First-principles data

At the DFT (PBEsol) level, Mn substituting for Ru (next to 11 Cu and 1 Ru) in Ru3Cu8 in C2/m (1 in 9) shows a substitution energy of -0.71 eV.